Computed values

H at the coincidence boundary between Cu (111) and hexagonal wurtzite AlN (000-1) terminated by N, most stable interstitial site that displaces no host atom, one solute atom per 0.72 nm², matched at 13:9 surface cells, rotated by 13.9°, AlN strained by -2.2% and -2.2% by DFT (r2SCAN) (remark: not checked against measurements; an idealized interface, with no sites tried inside the AlN; the cell's two interfaces act on each other across the thin layer) -> segregation energy relative to an interstitial site in bulk Cu (negative = favorable segregation) -0.48 eV
B at the Σ27 (115)[1-10] symmetric tilt grain boundary in fcc Cu, one solute atom per 1.00 nm² by RPBE (remark: the same calculation in r2SCAN missed its lab check) -> minimum segregation energy over all sites, relative to an interstitial site in bulk Cu (negative if bound) -0.83 eV